First-principles data

Compound; Symmetry; System; Theory; Result
Ni₃Be₂O₈; R3̄m, #166; -; r²SCAN+U+rVV10, without spin-orbit coupling, at 300 K; "density-of-states mass of the electrons 2.43 mₑ; density-of-states mass of the holes 19.97 mₑ"
Ga₂PSe; P3m1, #156; -; r²SCAN+rVV10; "density 4.65 g/cm³; energy above competing phases 23 meV/atom; cohesive energy 3.65 eV/atom"
Si₃C; P4̄m2, #115; -; r²SCAN+rVV10; volume 14.6 Å³ per atom
PbSb₂B₆N₆Te; P3, #143; -; rev-vdW-DF2; net magnetic moment 0.00 μB per atom
BeSiP₂; P4̄m2, #115; -; r2SCAN; "density 2.47 g/cm³; energy above competing phases 8 meV/atom; cohesive energy 4.26 eV/atom"
AlY₄S₃; Pm3̄m, #221; (100) face; r2SCAN; surface energy 0.74 J/m²
CdGa2GeAs4; I-42m; -; r²SCAN+rVV10; volume 23.7 Å³ per atom
Ca4RuSi; P4/nmm; -; PBEsol; bulk modulus 29 GPa
Cu2ZnGaAlSe5; P1; -; r2SCAN; "density 5.18 g/cm³; energy above competing phases 14 meV/atom; cohesive energy 3.52 eV/atom"
Cs2CdGeI6; Fm-3m; -; r2SCAN; "density 4.74 g/cm³; energy above competing phases 37 meV/atom; cohesive energy 2.41 eV/atom"
W3FeB3; Cmcm; -; r²SCAN, with independent particles; "film's extinction coefficient k at 193 nm 2.27; film's refractive index n at 193 nm 2.19; thickness for an optical density of 3 at 193 nm 46 nm"
RhDy₂Li; Fm3̄m, #225; -; r2SCAN; "phonon-limited resistivity at 300 K along the best direction in r2SCAN 17.81 μΩ cm; ratio of the highest to the lowest resistivity by direction in r2SCAN 1.00; phonon-limited resistivity at 77 K by Ziman's formula in r2SCAN 3.41 μΩ cm; rise of the phonon-limited resistivity with temperature at 300 K in r2SCAN 0.358 % per K; Drude lifetime of the electrons at 300 K in r2SCAN 13.0 fs; plasma energy in r2SCAN 4.60 eV"